{"compound": "Mn3Pb", "space_group": "P63/mmc", "method": "DFT-PBEsol", "lowest Γ-point phonon frequency excluding acoustic modes (imaginary reported as negative) [cm⁻¹]": 21.11}
{"compound": "MgMnCo₂", "space_group": "P4/mmm, No. 123", "system": "(001) biaxial strain, ε = -1.5%", "method": "HSE03", "remark": "doubtful: it relaxed to a cell whose proportions differ from the given one's by over 8%", "lowest Γ-point phonon frequency excluding acoustic modes (imaginary reported as negative) [cm⁻¹]": 132.8}